Simulation summary

β-gallium(III) oxide, Mo_{Ga} center, 4-fold O-coordinated Ga site, mean distance 1.84 Å, total magnetic moment 0 μB for q = +3 and 1 μB for q = +2, metastable configuration for q = +2 by r²SCAN (remark: from an extrapolated curve; such barriers missed their lab check, and real ones can be far lower) => classical electron trapping barrier from configuration-coordinate potential energy curves, defect charge +3 before capture 0.18 eV
HZO (Pc), (C_{O} + H_{i}) complex, O site, CN = 2 Hf + 2 Zr, ⟨d⟩ = 2.19 Å, M = 1 μB (q = -2) and 0 μB (q = -3), metastable geometry for q = -2 by HISS (remark: one charge is never the lowest (negative U); the host also self-traps holes; from an extrapolated curve; such barriers missed their lab check, and real ones can be far lower) => classical hole trapping barrier from configuration-coordinate potential energy curves, defect charge -3 before capture 2.00 eV